Calculated properties

| Crystal | System | Functional | Heat of reaction at 298 K (ΔH) [eV] |
|---|---|---|---|
| reaction 2 NiCp2(g) + 3/2 [AlCl3]2(g) + 13/2 H2(g) → Ni2Al3(s) + 4 CpH(g) + 9 HCl(g) | - | CCSD(T) with measured sublimation enthalpies and rev-vdW-DF2's formation energy of the solid | 8.01 |
| the reaction Ru(cymene)(chd)(g) → Ru(s) + cymene(g) + C6H6(g) + H2(g) | chd: 1,3-cyclohexadiene, cymene: p-cymene | CCSD(T) with measured sublimation enthalpies | -0.64 |